Q: What does B2GP-PLYP-D3(BJ)//ωB97X-D3(BJ) give for gaseous MoOCl(NEt2)⁻ (doublet, anion of: chloro(diethylamido)oxomolybdenum)?
A: The E_elec(S = 3/2) − E_elec(S = 1/2) is 0.31 eV.

Q: What does r2SCAN-D4//ωB97X-D3(BJ) give for gaseous RhMeF (name: fluoro(methyl)rhodium)?
A: The E_elec(S = 3/2) − E_elec(S = 1/2) is 0.25 eV.

Task: estimate the B2GP-PLYP-D3(BJ)//ωB97X-D3(BJ) result for gaseous PtOF2⁺ (doublet, cation of: difluorooxoplatinum).
Answer: E_elec(S = 3/2) − E_elec(S = 1/2) 0.89 eV

Task: estimate the ωB97M-V//ωB97X-D3(BJ) result for gaseous RuO(OH)2⁻ (doublet, anion of: dihydroxooxoruthenium).
Answer: E_elec(S = 3/2) − E_elec(S = 1/2) 0.58 eV

Task: estimate the PBE0-D3(BJ)//ωB97X-D3(BJ) result for gaseous WF2Cl2⁻ (doublet, anion of: dichlorodifluorotungsten).
Answer: E_elec(S = 3/2) − E_elec(S = 1/2) 0.01 eV

Q: What does r2SCAN-D4//ωB97X-D3(BJ) give for gaseous NiCl2(OH2)⁺ (doublet, cation of: aquadichloronickel)?
A: The E_elec(S = 3/2) − E_elec(S = 1/2) is 0.22 eV.

Task: estimate the r2SCAN-D4//ωB97X-D3(BJ) result for gaseous Zr(NEt2) (name: (diethylamido)zirconium) (remark: a ground state's spin is unsure).
Answer: E_elec(S = 3/2) − E_elec(S = 1/2) -0.11 eV

Q: What does B2GP-PLYP-D3(BJ)//ωB97X-D3(BJ) give for gaseous IrOF4 (name: tetrafluorooxoiridium)?
A: The E_elec(S = 3/2) − E_elec(S = 1/2) is 0.35 eV.

Q: What does ωB97M-V//ωB97X-D3(BJ) give for gaseous Ru(dmae) (name: (2-dimethylaminoethoxo)ruthenium) (remark: a ground state's spin is unsure)?
A: The E_elec(S = 3/2) − E_elec(S = 1/2) is 0.11 eV.

Task: estimate the PBE0-D3(BJ)//ωB97X-D3(BJ) result for gaseous RuMeF3⁺ (doublet, rearranged, cation of: trifluoro(methyl)ruthenium) (remark: a ground state's spin is unsure; lacks the spin-orbit correction).
Answer: E_elec(S = 3/2) − E_elec(S = 1/2) -0.02 eV

Q: What does r2SCAN-D4//ωB97X-D3(BJ) give for gaseous RuCpCl⁻ (doublet, anion of: chloro(cyclopentadienyl)ruthenium) (remark: a ground state's spin is unsure)?
A: The E_elec(S = 3/2) − E_elec(S = 1/2) is 0.22 eV.

Task: estimate the r2SCAN-D4//ωB97X-D3(BJ) result for gaseous RhO(OH)⁺ (doublet, cation of: hydroxooxorhodium).
Answer: E_elec(S = 3/2) − E_elec(S = 1/2) 0.19 eV